- GeO4Sn (Cmmm, #65): RPBE (remark: doubtful: it includes the strain energy of another functional's geometry) heat of formation -1.37 eV/atom
- Ge2Hf2NiPt (R3m, #160): SevenNet-0 (machine-learned potential) mean atomic volume 18.2 Å3/atom
- NiSi2 (P-3m1, #164): revPBE (remark: doubtful: it includes the strain energy of another functional's geometry) heat of formation -0.09 eV/atom [observed: NiSi2 (Fm-3m): formation enthalpy -87 kJ/mol]
- RuCoAl2 (Fm-3m), Zn substituting for Ru, 1 in 8: PBE (remark: doubtful) energy of substitution 1.03 eV